Simulation summary

Sn4As3 (R-3m), +2.4% uniaxial strain along [1-100]
functional: optB88-vdW
remark: doubtful
D(E) averaged from about 0.2 eV below to about 0.2 eV above EF: 0.381 states/eV per atom

gallium aluminum phosphide Ga2AlP3 (Cm, monoclinic)
functional: AM05
theoretical band gap: 1.48 eV